bare Ru(0001), reaction Ru(tmm)(CO)3 → Ru(tmm)(CO)3* (between the inhibitors; Ru(tmm)(CO)3 = tricarbonyl(trimethylenemethane)ruthenium) at a full inhibitor layer of pivalic acid (bound by tBuCOOH → C5H9O2* + ½ H2; 3.8 per nm²), less one molecule per cell,, 1.57 nm² cell by optB88-vdW//r²SCAN+rVV10 (remark: not checked against measurements; the inhibitors move aside, over an unknown barrier) → reaction energy (from the separated reactants to the adsorbed products) -1.76 eV